First-principles data

With HSE06, we obtain for ordered PbZr0.5Ti0.5O3 [P4mm] (-3% equibiaxial strain in (001), other strain components zero) a calculated electronic band gap of 2.85 eV.